Calculated properties

Interstitial B (B(i)) diffusion in AlCTa2 [No. 194] (at rest B takes a site of C and pushes that atom out) was studied in DFT-r2SCAN (remark: not checked against measurements; the lowest interstitial has a host atom off its site, which may take a high barrier to reach; in the undisturbed crystal it would dissolve less, bind to vacancies more strongly and perhaps move faster; reaching this path from the most stable site may cost more), where its diffusion barrier in the (001) plane without zero-point correction equals 1.39 eV and its zero-point-corrected activation energy for migration in the (001) plane equals 1.33 eV.
B migration by the interstitial mechanism in TaSi2 [P6222] was studied in r2SCAN+rVV10 on rescaled r2SCAN geometries (remark: not checked against measurements; by separate channels that join only at a higher energy), where its diffusion barrier in the (001) plane without zero-point correction equals 2.06 eV and its diffusion barrier in the (001) plane with r2SCAN zero-point correction equals 2.03 eV.
Within r2SCAN+rVV10 on rescaled r2SCAN geometries, interstitial Br (Br(i)) diffusion in CW [No. 187] (at rest Br takes a site of C and pushes that atom out) (remark: not checked against measurements; the small cell strains the interstitial, raising its energy; the small cell strains the saddle, raising its energy; a lower path may have been missed) is found to have a diffusion barrier in the (001) plane without zero-point correction of 6.43 eV and a diffusion barrier in the (001) plane with r2SCAN zero-point correction of 6.42 eV.